Ta2WCo5Ni4 (space group Pmm2) / SevenNet-l3i5 (machine-learned potential) / incompressibility 240 GPa
Ni4Cu5 (space group I4/mmm) / GGA-PBEsol / incompressibility 195 GPa
AuAg2 (space group Immm) / r²SCAN / incompressibility 120 GPa
MgSc2SnO6 (space group R3) / GGA-PBEsol / incompressibility 166 GPa
La3Ir7Pd2 (space group R-3m) / PET-OMat-S (machine-learned potential) / incompressibility 173 GPa
SrCaFeH6 (space group F-43m) / MACE-MPA-0 (machine-learned potential) / incompressibility 56 GPa
VCu7 (space group Fm-3m) / GGA-PBEsol / incompressibility 159 GPa
Ga4AsSb3 (space group I-42m) / GGA-PBEsol / incompressibility 56 GPa
Cd7Al (space group Fm-3m) / GGA-PBEsol / incompressibility 62 GPa
Ru4Cu (space group I4/m) / MACE-MPA-0 (machine-learned potential) / incompressibility 270 GPa
CuAg (space group Pmma) / MACE-MPA-0 (machine-learned potential) / incompressibility 103 GPa
TiFePt2 (space group I4/mmm) / r²SCAN / incompressibility 219 GPa